DFT results

monoclinic HfO2 (P21/c), Sc on Hf's site next to W on Hf's site, charge 0, spin 1/2, about C1 symmetry, nucleus: O with 1 W at 1.90 Å, 1 Hf at 2.10 Å and 1 Sc at 2.26 Å, 1.9 Å from the atom with the most spin / r²SCAN on HSE06 geometries (remark: in a test radical the isotropic part was over 25% off the all-electron value) / ¹⁷O A$_{iso}$: -2.41 MHz / anisotropic ¹⁷O hyperfine coupling constant b (A∥ = a + 2b): -5.85 MHz